formula & theory & remark & standard deviation among sites of the lowest single-hop barrier for hydrogen hopping from a metal to a hydroxyl, charge state -1 [eV] \\
\hline
H interstitial in amorphous In-Ga-Zn-O (In:Ga:Zn = 5:1:6) & HISS & a learned potential made the glass; not checked against measurements; only 8 of 28 sites gave a value; in r2SCAN it would probably ionise first at some sites; a larger cell would probably lower r2SCAN's barrier at most sites & 0.27 \\